Computed values

We ran PBE on InAlPBi (space group Cm) and found that its isotropic shear modulus μ (Hill approximation) is 24.05 GPa, its isotropic Young's modulus in the Voigt–Reuss–Hill (VRH) scheme is 61.50 GPa, its Poisson's ratio (Voigt–Reuss–Hill average) is 0.279, its longitudinal sound speed in the polycrystalline material is 3.828 km/s, its shear sound speed (polycrystalline) is 2.121 km/s and its θD from elastic constants is 227.3 K. When RuFe2 (space group Fmmm) is calculated with SevenNet-0 (machine-learned potential), the isotropic shear modulus μ (Hill approximation) is 50.86 GPa, the isotropic Young's modulus in the Voigt–Reuss–Hill (VRH) scheme is 142.0 GPa, the Poisson's ratio (Voigt–Reuss–Hill average) is 0.396, the longitudinal sound speed in the polycrystalline material is 5.492 km/s, the shear sound speed (polycrystalline) is 2.281 km/s and the θD from elastic constants is 335.1 K. We ran r²SCAN on Al4SnSiO10 (space group Amm2) and found that its isotropic shear modulus μ (Hill approximation) is 100.3 GPa, its isotropic Young's modulus in the Voigt–Reuss–Hill (VRH) scheme is 259.5 GPa, its ω_max(Γ) of the simulation cell is 937.1 cm-1, its Poisson's ratio (Voigt–Reuss–Hill average) is 0.294, its longitudinal sound speed in the polycrystalline material is 8.960 km/s and its shear sound speed (polycrystalline) is 4.842 km/s. When AlAs (F-43m) is measured, the shear modulus is 44 GPa, the Young's modulus is 116 GPa, the C11 is 120.5 GPa (cubic, 298 K), the C12 is 57.2 GPa (zinc blende, 300 K), the C44 is 59 GPa and the Poisson's ratio is 0.27. We ran PET-MAD-S 1.6 (machine-learned potential) on zinc-blende aluminum arsenide (space group F-43m) and found that its isotropic shear modulus μ (Hill approximation) is 40.07 GPa, its isotropic Young's modulus in the Voigt–Reuss–Hill (VRH) scheme is 100.5 GPa, its c11 is 104.0 GPa, its c12 is 50.28 GPa, its c44 is 52.39 GPa and its Poisson's ratio (Voigt–Reuss–Hill average) is 0.254. We ran PET-OMat-S (machine-learned potential) on Sn3GeTe2Se2 (space group Cm) and found that its isotropic shear modulus μ (Hill approximation) is 14.02 GPa, its isotropic Young's modulus in the Voigt–Reuss–Hill (VRH) scheme is 35.61 GPa, its ω_max(Γ) of the simulation cell is 169.8 cm-1, its mixing enthalpy with respect to R3m Sn3GeTe4 and R3m Sn3GeSe4 is 9.571 meV/atom, its Poisson's ratio (Voigt–Reuss–Hill average) is 0.270 and its longitudinal sound speed in the polycrystalline material is 2.782 km/s. We ran PET-MAD-S 1.6 (machine-learned potential) on In3GaSb4 (space group P-43m) and found that its isotropic shear modulus μ (Hill approximation) is 21.94 GPa, its isotropic Young's modulus in the Voigt–Reuss–Hill (VRH) scheme is 56.39 GPa, its ω_max(Γ) of the simulation cell is 192.5 cm-1, its mixing enthalpy with respect to F-43m InSb and F-43m GaSb is 14.09 meV/atom, its Poisson's ratio (Voigt–Reuss–Hill average) is 0.285 and its empirically predicted hardness HV is 3.314 GPa. When Ge5Si9 (space group C2) is calculated with PET-MAD-S 1.6 (machine-learned potential), the isotropic shear modulus μ (Hill approximation) is 49.99 GPa, the isotropic Young's modulus in the Voigt–Reuss–Hill (VRH) scheme is 124.4 GPa, the Poisson's ratio (Voigt–Reuss–Hill average) is 0.244 and the empirically predicted hardness HV is 7.549 GPa. When tin diselenide (SnSe2) (space group Fd-3m) is calculated with SevenNet-l3i5 (machine-learned potential), the isotropic shear modulus μ (Hill approximation) is 13.19 GPa, the isotropic Young's modulus in the Voigt–Reuss–Hill (VRH) scheme is 34.17 GPa, the c11 is 41.42 GPa, the c12 is 21.09 GPa, the c44 is 15.70 GPa and the Poisson's ratio (Voigt–Reuss–Hill average) is 0.296. When selenium disulfide (SeS2) (space group C2) is calculated with r2SCAN+rVV10, the isotropic shear modulus μ (Hill approximation) is 8.97 GPa, the isotropic Young's modulus in the Voigt–Reuss–Hill (VRH) scheme is 23.05 GPa and the Poisson's ratio (Voigt–Reuss–Hill average) is 0.285. We ran PET-OMAD-S (machine-learned potential) on Ru2ZnSi (space group P4/mmm) and found that its isotropic shear modulus μ (Hill approximation) is 95.43 GPa, its isotropic Young's modulus in the Voigt–Reuss–Hill (VRH) scheme is 248.9 GPa, its c11 is 328.6 GPa, its c12 is 179.6 GPa, its c13 is 153.1 GPa and its c33 is 285.6 GPa. We ran MACE-MPA-0 (machine-learned potential) on HfSiN2O (space group Cm) and found that its isotropic shear modulus μ (Hill approximation) is 58.71 GPa, its isotropic Young's modulus in the Voigt–Reuss–Hill (VRH) scheme is 146.3 GPa, its ω_max(Γ) of the simulation cell is 875.8 cm-1, its Poisson's ratio (Voigt–Reuss–Hill average) is 0.246, its longitudinal sound speed in the polycrystalline material is 5.472 km/s and its shear sound speed (polycrystalline) is 3.177 km/s. We ran PET-OMAD-S (machine-learned potential) on GaAlP2 (space group R3m) and found that its isotropic shear modulus μ (Hill approximation) is 43.68 GPa and its isotropic Young's modulus in the Voigt–Reuss–Hill (VRH) scheme is 111.0 GPa. We ran PBEsol on NaSbSeTe (space group R3m) and found that its isotropic shear modulus μ (Hill approximation) is 19.53 GPa, its isotropic Young's modulus in the Voigt–Reuss–Hill (VRH) scheme is 49.37 GPa, its c11 is 71.49 GPa, its c12 is 21.58 GPa and its c13 is 22.00 GPa. When BaPbSr2Ti4O12 (space group P4/mmm) is calculated with MACE-MPA-0+D3(BJ) (machine-learned potential), the isotropic shear modulus μ (Hill approximation) is 104.9 GPa, the isotropic Young's modulus in the Voigt–Reuss–Hill (VRH) scheme is 263.5 GPa, the c11 is 326.7 GPa, the c12 is 99.69 GPa, the c13 is 113.1 GPa and the c33 is 314.7 GPa. We ran PET-MAD-S 1.6+D3(BJ) (machine-learned potential) on CdTiCl6 (space group C2) and found that its isotropic shear modulus μ (Hill approximation) is 7.91 GPa, its isotropic Young's modulus in the Voigt–Reuss–Hill (VRH) scheme is 20.24 GPa and its Poisson's ratio (Voigt–Reuss–Hill average) is 0.279. We ran r²SCAN on Pb2TeS (space group P4/mmm) and found that its isotropic shear modulus μ (Hill approximation) is 28.68 GPa, its isotropic Young's modulus in the Voigt–Reuss–Hill (VRH) scheme is 72.12 GPa, its Poisson's ratio (Voigt–Reuss–Hill average) is 0.257, its longitudinal sound speed in the polycrystalline material is 3.376 km/s, its shear sound speed (polycrystalline) is 1.930 km/s and its θD from elastic constants is 203.3 K. We ran r²SCAN on Cd2STe (space group Pmn2_1) and found that its isotropic shear modulus μ (Hill approximation) is 15.62 GPa, its isotropic Young's modulus in the Voigt–Reuss–Hill (VRH) scheme is 42.33 GPa, its Poisson's ratio (Voigt–Reuss–Hill average) is 0.355, its longitudinal sound speed in the polycrystalline material is 3.613 km/s, its shear sound speed (polycrystalline) is 1.711 km/s and its θD from elastic constants is 184.6 K. We ran PBEsol on Pb5SeTe4 (space group R-3m) and found that its isotropic shear modulus μ (Hill approximation) is 27.63 GPa, its isotropic Young's modulus in the Voigt–Reuss–Hill (VRH) scheme is 69.19 GPa, its c11 is 82.06 GPa, its c12 is 21.49 GPa and its c13 is 36.24 GPa. We ran PET-MAD-S 1.6 (machine-learned potential) on K3AuSi4 (space group Pmmn) and found that its isotropic shear modulus μ (Hill approximation) is 11.51 GPa, its isotropic Young's modulus in the Voigt–Reuss–Hill (VRH) scheme is 29.83 GPa, its ω_max(Γ) of the simulation cell is 461.7 cm-1, its Poisson's ratio (Voigt–Reuss–Hill average) is 0.296, its longitudinal sound speed in the polycrystalline material is 3.611 km/s and its shear sound speed (polycrystalline) is 1.945 km/s. We ran MACE-MPA-0 (machine-learned potential) on RuCo2IrSi8 (space group Cmmm) and found that its isotropic shear modulus μ (Hill approximation) is 34.17 GPa, its isotropic Young's modulus in the Voigt–Reuss–Hill (VRH) scheme is 96.04 GPa and its ω_max(Γ) of the simulation cell is 351.4 cm-1. We ran PET-OMat-S+D3(BJ) (machine-learned potential) on Bi4Sb3AsSe6Te6 (space group Pm) and found that its isotropic shear modulus μ (Hill approximation) is 18.35 GPa, its isotropic Young's modulus in the Voigt–Reuss–Hill (VRH) scheme is 46.89 GPa, its ω_max(Γ) of the simulation cell is 195.0 cm-1 and its mixing enthalpy with respect to Cm Bi2Sb2Se3Te3 and Cm Bi2As2Se3Te3 is 2.001 meV/atom. We ran PBEsol on HfMoAs4 (space group Cm) and found that its isotropic shear modulus μ (Hill approximation) is 86.57 GPa, its isotropic Young's modulus in the Voigt–Reuss–Hill (VRH) scheme is 213.0 GPa, its Poisson's ratio (Voigt–Reuss–Hill average) is 0.230, its longitudinal sound speed in the polycrystalline material is 5.279 km/s, its shear sound speed (polycrystalline) is 3.125 km/s and its θD from elastic constants is 393.8 K. When Mg2LaTaO6 (space group R-3) is calculated with MACE-MPA-0+D3(BJ) (machine-learned potential), the isotropic shear modulus μ (Hill approximation) is 77.04 GPa, the isotropic Young's modulus in the Voigt–Reuss–Hill (VRH) scheme is 197.6 GPa, the c11 is 272.1 GPa, the c12 is 115.0 GPa, the c13 is 85.12 GPa and the c33 is 250.7 GPa. We ran GFN1-xTB (tight binding) on SiGe7 (space group P-43m) and found that its isotropic shear modulus μ (Hill approximation) is 34.67 GPa, its isotropic Young's modulus in the Voigt–Reuss–Hill (VRH) scheme is 89.10 GPa, its mixing enthalpy (reference states: Si and Ge, both in space group Fd-3m) is -18.91 meV/atom, its Poisson's ratio (Voigt–Reuss–Hill average) is 0.285, its empirically predicted hardness HV is 5.234 GPa and its longitudinal sound speed in the polycrystalline material is 4.990 km/s.